A Co atom occupying a Hf lattice site (Co(Hf)) in monoclinic hafnia (charge -1, spin 2, about C1 symmetry, nucleus: Co with 5 O at 1.92 to 2.26 Å, part of the defect and with the most spin) was studied in r2SCAN on HSE06 geometries (remark: transition-metal guests' couplings missed their lab check; the orbital term is left out, and may be large; in a test radical the isotropic part was over 25% off the all-electron value), where its isotropic ⁵⁹Co hyperfine coupling a equals -141 MHz and its axial ⁵⁹Co hyperfine coupling b (A∥ = a + 2b) equals 36.9 MHz.
A Co atom occupying a Si lattice site (Co(Si)) in 4H-silicon carbide (4H polytype, charge -1, spin 2, on the hexagonal site of Si, about Cs symmetry, nucleus: Co with 4 C at 1.98 to 2.00 Å, part of the defect and with the most spin) was studied in DD-PBE0 on HSE06 geometries (remark: transition-metal guests' couplings missed their lab check; the ground state is unsure; the orbital term is left out, and may be large), where its isotropic ⁵⁹Co hyperfine coupling a equals -80.1 MHz and its axial ⁵⁹Co hyperfine coupling b (A∥ = a + 2b) equals 40.4 MHz.